{"formula": "Ta₄WMo", "sg": "Amm2, no. 38", "xc": "r2SCAN", "mean Ta–neighbor distance (8 nearest neighbors) [Å]": 2.830}
{"formula": "Ta₄NbW", "sg": "C2/m, no. 12", "xc": "r2SCAN", "mean Ta–neighbor distance (8 nearest neighbors) [Å]": 2.853, "mean Nb–neighbor distance (8 nearest neighbors) [Å]": 2.833}